Crystal, Symmetry, Case, Functional, Remark, Result
Nb2S5, C2, -, MACE-MPA-0 (machine-learned potential), doubtful: the cell is unstable against strain in DFT, Voigt–Reuss–Hill shear modulus 9.46 GPa; Hill-averaged Young's modulus 23.79 GPa; ν_VRH 0.258; longitudinal sound speed in the polycrystalline material 3.086 km/s; transverse sound velocity vt of the polycrystalline aggregate 1.764 km/s; θD from elastic constants 194.5 K
Sb2SeTe2, -, "2D sheet, uniaxially strained by +3% along a shortest lattice vector", r2SCAN meta-GGA, -, conduction band minimum below the vacuum level 4.6 eV
WFe2B3, C2/m, -, DFT (PBE), -, mass per unit volume 10.07 g/cm3; mean distance to the closest neighbouring atom 1.991 angstrom; cell length a 7.952 angstrom; unit-cell parameter b 3.053 angstrom; c 8.911 angstrom; lattice angle β of the conventional cell 90.51 °
HfSSe, -, "sheet, +3.2% uniaxial strain along a shortest lattice vector", HSE06@PBE, doubtful, VBM depth below vacuum 6.1 eV
otavite (CdCO3), R-3c, "+1.5% biaxial strain in the (10-10) plane, other dimensions held", r2SCAN meta-GGA, -, mean distance to the closest neighbouring atom 1.499 angstrom; d_min(Cd–first shell) 2.318 angstrom; maximum first-shell Cd–neighbour separation r_max 2.341 angstrom
Ga3Zn, Pm-3m, on the lattice of Au3Zn, DFT (PBEsol), -, mean distance to the closest neighbouring atom 2.843 angstrom; average distance from the Ga site to its 12 nearest neighbors 2.843 angstrom
Ti2VMoN2, Imm2, +1% axial strain in the [010] direction, r2SCAN meta-GGA, -, average DOS within approximately ±0.2 eV of the Fermi level 0.637 states/eV per atom; E(ε) − E(0) 1.234 meV per atom; longitudinal stress in uniaxial tension (+) or compression (−) 3.484 GPa
AlGa2N3, P-3m1, -, DFT-LDA, without LO-TO splitting, highest optical phonon frequency at Γ 713 1/cm